Calculated properties

hexagonal InGaO3 [P63/mmc]; MACE-MPA-0 (machine-learned potential); E_f -1.88 eV/atom
Ga2S2Se [R-3m]; r2SCAN+D3(BJ); E_f -0.65 eV/atom
FeSnPb [Ima2, #46]; r²SCAN (remark: doubtful: it includes the strain energy of another functional's geometry); E_f 0.26 eV/atom
ScTi4Tl5 [P4/mmm, #123]; GGA-PBEsol; E_f -0.03 eV/atom
ZrMoSi [P-62m, #189]; r²SCAN; E_f -0.67 eV/atom
Pd3Cd4 [Immm, #71]; MACE-MPA-0 (machine-learned potential); E_f -0.36 eV/atom
Pt2Si3 [P6_3/mmc, #194]; GGA-PBEsol; E_f -0.56 eV/atom
IrTi7 [Fm-3m, #225]; AM05 (remark: doubtful: it includes the strain energy of another functional's geometry); E_f -0.10 eV/atom
Ti2Nb3Ni5 [P4/mmm]; PET-OMat-S (machine-learned potential); E_f -0.22 eV/atom
Fe2PtAlC [P4/mmm, #123]; HSE06 (remark: doubtful); E_f -0.04 eV/atom
NTe [Cmcm], started as P21/c; LDA; E_f 0.79 eV/atom
Ru9Pt [P-6m2]; SevenNet-0 (machine-learned potential); E_f 0.04 eV/atom
TiO [Fm-3m]; LDA (remark: doubtful: it includes the strain energy of another functional's geometry); E_f -2.75 eV/atom [lab value: formation enthalpy -519 kJ/mol (cubic, 298 K)]
Ca2MgAg4Ga3 [P-4m2, #115]; GGA-PBEsol; E_f -0.30 eV/atom
VAg3 [I4/mmm]; mBEEF (remark: not the ground state; doubtful: it includes the strain energy of another functional's geometry); E_f 0.16 eV/atom
LiAgAlInS4 [I-4, #82]; LDA; E_f -0.94 eV/atom